Formula  System  Functional  Remark  Result
anatase TiO2  (001) film at +1% biaxial strain, space group I41/amd, the ideal anatase cell's axes a ≤ b, single domain at 0 K and fixed strain  DFT (LDA)  the same calculation in r2SCAN+rVV10 missed its lab check  relative permittivity normal to the film between −1 and +1 MV/cm 27.1; out-of-plane ΔP at 1 MV/cm 2.31 μC/cm2; out-of-plane energy storage density at 1 MV/cm 1.15 J/cm³
gas-phase ion-pair formation e⁻ + ZnEt(NCO) → Zn(NCO)⁻ + C2H5⁺ + e⁻  -  PBE0-D3(BJ)//ωB97X-D3(BJ)  not checked against measurements  minimum energy thermochemically required for the reaction at 0 K 8.95 eV
5L WS2 (AbA BcB AbA BaB AbA)  stacking written from the bottom layer up, anion sites capitalized  r2SCAN+rVV10  -  fixed lattice constant (a = a_monolayer) 3.173 Å
amorphous ternary oxide containing indium and zinc in a mole ratio of 1 to 1  In atom (neighbours O at 2.04, 2.09, 2.31 and 2.37 Å; H at 1.70 Å; nearest metal Zn at 3.14 Å; 1.7 Å from the defect) at an O vacancy holding one H (charge -1; as H on metal; the missing O was bonded to 4 In; nearest metals In at 1.9 Å, In at 2.1 Å, In at 2.3 Å, In at 2.6 Å and Zn at 3.1 Å)  DFT (r2SCAN)  not checked against measurements; a learned potential made the glass; it may ionize in a larger cell; metals trap two of the electrons, and in HSE06 such forms are almost never as stable as charge +1; without the cell's charged background, about 0.2 eV higher per unit of positive charge; with the core hole its sign may differ  initial-state In 1s core-level binding energy shift relative to the In average in the defect-free film -0.04 eV; initial-state In 1s core-level binding energy shift relative to the same atom in the defect-free structure -0.30 eV
Si(100)-(2×1), with one OH and one H on each dimer, and every OH on the same side of the row  Cl atom (bonded to Hf; one of 4 alike) of intact adsorbed HfCl4, coverage 0.85 per nm²  r2SCAN on r2SCAN+rVV10 geometries  -  net Bader charge of the chlorine atom in the ground state -0.63 e; Bader charge of Cl with the core hole (hole charge included) 0.06 e; core-hole-induced increase in the adsorbate's Bader electron count (overestimates CT) 0.12; range (max − min) of Cl 2p3/2 shifts over like atoms in the initial-state approximation 0.07 eV
MgAl2O4 (amorphous)  reaction Al-O + H2O → Al-OH + H-O of one molecule with one Al-O bond, at the bond with the lowest TS energy found  PBE0-D3(BJ) on r2SCAN+rVV10 geometries  barely checked against measurements; a learned potential made the glass; probably about 0.2 eV too low, to judge by coupled cluster on molecules; the search is unsure in glasses with a metal; the molecule may have easier ways to react; includes the molecule's move from another atom, where it may react more easily  activation energy relative to the molecule's lowest-energy state next to the bond 0.53 eV
the reaction Ru(dmbd)(CO)3(g) + 6 AlH3(N(CH3)3)(g) → RuAl6(s) + dmbd(g) + 6 N(CH3)3(g) + 3 CO(g) + 9 H2(g)  dmbd: 2,3-dimethylbutadiene  optB88-vdW//rev-vdW-DF2  this method missed its lab check, putting depositions too far uphill  electronic energy change of the reaction, ΔE 1.79 eV; thermodynamic driving force as ΔG of reaction at 200 °C, each gas at 1 bar -5.92 eV; thermodynamic driving force as ΔG of reaction at 300 °C, each gas at 1 bar -7.41 eV; thermodynamic driving force as ΔG of reaction at 400 °C, each gas at 1 bar -8.90 eV
N at the coincidence interface of Rh(111) with N-terminated wurtzite AlN(000-1)  one solute per 0.75 nm² of interface, lattice-matched at 4:3 surface cells with a 30° twist, mismatch strain of -0.1% and -0.1% taken up by AlN  DFT (r2SCAN)  not checked against measurements; an idealized interface, with no sites tried inside the AlN  segregation energy at the most stable site, relative to an interstitial site in bulk Rh (negative = favorable segregation) -0.63 eV
dissociative electron attachment to gas-phase TiHF2 yielding H⁻ and TiF2  -  CCSD(T)//ωB97X-D3(BJ)  not checked against measurements  minimum energy thermochemically required for the reaction at 0 K 2.14 eV
formation of MoO(NH2)* and HCl* from MoO(HCl)(NH2)* on the Mo/N-terminated (001) facet of β-phase Mo2N  -  rev-vdW-DF2  this method missed its lab check; only an estimate, as no saddle converged; the top lies below the separated reactants or products  intrinsic activation energy of the surface step, from the adsorbed reactant -0.01 eV
SiF4* ⟶ SiF3* + F* dissociation on the mixed Ru/Si-terminated (110) facet of RuSi (CsCl type)  -  harmonic transition-state theory on r2SCAN+rVV10//rev-vdW-DF2  the same calculation in rev-vdW-DF2 missed its lab check on barriers; DFT didn't follow the whole path  log10 of the rate constant of the forward reaction in s⁻¹ at 200 °C 2.1; log10 of the rate constant of the forward reaction in s⁻¹ at 300 °C 3.8; log10 of the rate constant of the forward reaction in s⁻¹ at 400 °C 4.9; log10 kb (s⁻¹ per site, unit coverages) at 300 °C 2.2; log10 γ at 300 °C, γ = reaction probability per gas-surface collision -9.0
aqueous-phase rupture of the Si–O linkage in Si(OSiH3)2(OH)-OSiH3, a cluster mimicking SiO2, by HF2⁻ in the presence of NH4⁺  associative reaction path, 1 M etchant as a preformed complex, 3 added explicit waters  PBE0-D3(BJ)/SMD//B3LYP-D4  this method missed its lab check  largest free energy barrier at 25 °C measured from the reactants or any preceding minimum 61.2 kJ mol⁻¹; common logarithm of the transition-state theory (TST) rate per bond per second with 1 molar pre-associated etchant at 25 °C 2.1